crystal	symmetry	case	theory	remark	net spin moment [μ_B/atom]
NiPd2Fe	P4/mmm	+2% biaxial strain in the (001) plane	MVS	-	1.19
Mn3FePdNi3	P4mm	-	r2SCAN meta-GGA	-	2.22
Mn3NiS6	R-3	-	GGA-PBEsol	-	0.78
Ca5Mn5O13	P4/m	-	HSE06 hybrid DFT	not the ground state	0.83
CrRh2S4	Fd-3m	-	AM05+SOC	-	0.00
Ca2Ru3O8	C2/m	-	DFT-LDA	-	0.07
BaGdO6I	P312	-	SCAN+rVV10	-	0.78
MnPtCu2	P4/mmm	at 2.5 GPa	vdW-DF	-	1.15